First-principles data

## rhodium gallium selenide (RhGaSe₃), tin substitutional on gallium in a sheet, sublattice concentration 1/4
DFT-PBEsol results
remark: doubtful
WF: 5.1 eV

## La4CuZn (P4/mmm), (110) surface, 7.9 Å film
hybrid DFT (HSE06) results
WF: 2.8 eV

## hafnium zirconium cobalt arsenide (HfZrCoAs), (100)-oriented film, ~10 Å thick, indexed on the ordered crystal's axes, outermost As replaced by Bi
optPBE-vdW results
WF: 4.2 eV

## InSb₂Te₄, neutral tellurium antisite on the indium site in a sheet, 28-site supercell
DFT (r2SCAN) results
WF: 4.6 eV